Calculated properties

[r2SCAN+U] Mo7Si15BAsO48 in P1 (remark: the magnetic order is undecided): max. atomic moment = 1.05 Bohr magnetons, saturation magnetisation μ_0M_s = 0.03 T, ferromagnetic stabilization energy relative to the lowest competing magnetic order = -4 meV per magnetic atom
[r2SCAN+U] AuNi7Ag23KF48 in P-1 (remark: the magnetic order is undecided): max. atomic moment = 1.70 Bohr magnetons, saturation magnetisation μ_0M_s = 0.07 T, Fermi-level spin polarization magnitude = 99 %